Computed values

Crystal & Symmetry & Theory & ε$_{∞}$ (HSE06) \\
\hline
BeAs$_{2}$ & I4$_{1}$22 & HSE06, on the structure from r2SCAN+rVV10 & 14.69 \\